r²SCAN gives Ag substituting for Cu in CaCuO2 [P4/mmm] (25% Ag) a density of states within about 0.4 eV of the Fermi energy of 0.168 states/eV per atom.
revPBE predicts that neutral C_i in rhombohedral barium boride (BaB6) [R-3m] (in-plane strain: +3% biaxial, plane: (111), cell size: 28 atoms, μ_Ba at the Ba-rich limit) (remark: doubtful: it includes the strain energy of another functional's geometry) has a defect formation enthalpy ΔH_f of 3.5 eV.